Computed values

Formula; System; Method; Remark; ΔE of dissociation at 0 K [eV]
cleavage of free MoBr2(CO)2⁺ into MoBr(CO)2 and Br with the charge retained on the Br fragment; -; ωB97M-V//ωB97X-D3(BJ); "not checked against measurements; a ground state's spin is unsure"; 6.79
gas-phase dissociation In(OMe)2⁻ → In(OMe) + OCH3⁻; -; ωB97M-V//ωB97X-D3(BJ); not checked against measurements; 2.18
gas-phase dissociation WOCl4(OMe2)⁺ → WOCl4 + Me2O⁺; -; ωB97M-V//ωB97X-D3(BJ); not checked against measurements; 0.68
the gas-phase dissociation InF2⁺ → InF⁺ + F; -; ωB97M-V//ωB97X-D3(BJ); not checked against measurements; 3.57
gas-phase fragmentation of the GeOBr2⁻ anion to O⁻ and neutral GeBr2; -; ωB97M-V//ωB97X-D3(BJ); "not checked against measurements; unsure, as CCSD(T) disagrees"; 4.45
the gas-phase dissociation Ru(allyl)Br⁺ → Ru(allyl) + Br⁺; -; ωB97M-V//ωB97X-D3(BJ); "not checked against measurements; a ground state's spin is unsure"; 7.30
cleavage of free MoOFCl⁺ into MoOF and Cl with the charge retained on the Cl fragment; -; ωB97M-V//ωB97X-D3(BJ); not checked against measurements; 7.87
gas-phase dissociation Al(acac)3⁻ → Al(acac)2 + acac⁻; acac: acetylacetonato; ωB97M-V//ωB97X-D3(BJ); not checked against measurements; 1.89
cleavage of free TiFCl⁺ into TiF and Cl with the charge retained on the Cl fragment; -; ωB97M-V//ωB97X-D3(BJ); not checked against measurements; 9.98
the gas-phase dissociation AsH2(OH)⁻ → AsH(OH)⁻ + H; -; ωB97M-V//ωB97X-D3(BJ); "not checked against measurements; more diffuse functions might bind the anion more; the ion is at best metastable"; 1.53
gas-phase dissociation HfCl4(py)⁻ → HfCl4⁻ + pyridine; py: pyridine; ωB97M-V//ωB97X-D3(BJ); not checked against measurements; 1.29
cleavage of free CF2CFCF2⁺ into CF2CFCF and F with the charge retained on the F fragment; parent molecule: pentafluoroallyl radical; ωB97M-V//ωB97X-D3(BJ); not checked against measurements; 14.01
unimolecular dissociation pathway SnCl(OH)3⁻ → OH⁻ + SnCl(OH)2 in vacuum; -; ωB97M-V//ωB97X-D3(BJ); not checked against measurements; 3.59
gas-phase dissociation HfEtCl2⁻ → HfEtCl⁻ + Cl; -; ωB97M-V//ωB97X-D3(BJ); not checked against measurements; 5.46
fragmentation of gaseous C2Cl4⁺ to CCl2CCl⁺ and a neutral Cl atom; parent molecule: tetrachloroethylene; ωB97M-V//ωB97X-D3(BJ); not checked against measurements; 3.48
gas-phase dissociation Ta(SiCl3)Cl4⁻ (rearranged) → Ta(SiCl3)Cl3 + Cl⁻; -; ωB97M-V//ωB97X-D3(BJ); not checked against measurements; 3.17